Simulation summary

Crystal  System  Theory  Remark  Core-level Ru 3d5/2 binding energy (from the Fermi level, calibrated to one measured line) [eV]  Core-level Ru 3d5/2 binding-energy shift (relative to the substrate's own line) [eV]
(2×2)-O_hcp/Ru(0001) at θ_O = 0.25  surface Ru atom (bonded to 9 Ru, and to Cl of the adsorbate; 1.2 Å below the adsorbate-free surface's top heavy atom; one of 2 alike) beside intact adsorbed AlMeCl2, surface concentration Γ = 0.99 nm⁻²  PBEsol ΔSCF on r²SCAN+rVV10 geometries  its lab check passed, but had no case like this  279.66  -0.33